First-principles data

formula & space group & case & theory & result & experiment \\
\hline
CuAl2-type Ta2Ni & - & In dopant on a Ta site, 1 in 16 & r²SCAN & lattice constant a 6.190 Å; lattice constant c 4.864 Å; mean distance from the doped site to its 15 nearest neighbours 3.016 Å; change in volume per atom 0.485 % & - \\
orthorhombic ordered In0.5Al0.5As0.5Sb0.5 & #59 & - & PBEsol & lattice constant a 4.997 Å; lattice constant b 5.629 Å; lattice constant c 6.357 Å & - \\
TiS3 & P21/m & Li substituting for S (site 3 of 3), 1 in 24 & r²SCAN+rVV10 & lattice constant a 4.983 Å; lattice constant b 3.384 Å; lattice constant c 9.298 Å; mean distance from the doped site to its 4 nearest neighbours 2.529 Å; change in volume per atom 2.055 % & - \\
cubic EuB6 & #221 & - & PBEsol & lattice constant a 4.126 Å & a = 4.185 Å (cubic) \\